Simulation summary

| Compound | Space group | Functional | Modulus of rigidity (G) [GPa] | Young's modulus of elasticity [GPa] |
|---|---|---|---|---|
| CuHgF5 | C2/m | r2SCAN meta-GGA | 21 | 53 |
| PrNiGe | Pnma | r2SCAN meta-GGA | 38 | 97 |